Simulation summary

The (010) surface of Zn2AlSiPSe4 [C222] was studied in r²SCAN, where its surface energy σ equals 0.47 J m-2.